Simulation summary

HSE06 gives orthorhombic Cs2ZnSi [Cmcm] a calculated least direct gap of 1.03 eV and a calculated band gap with spin-orbit coupling of 1.03 eV. r²SCAN predicts that CuFeSc2O5 [P-6m2] has a calculated least direct gap of 0.78 eV. r2SCAN+rVV10 gives the (121) tetragonal LiTlBr4 surface [I-4] (remark: perhaps lowered by a distortion) a surface energy of 0.2 J/m². r²SCAN predicts that GaRuO4 [I-4m2] has a volume of 12 Å³ per atom.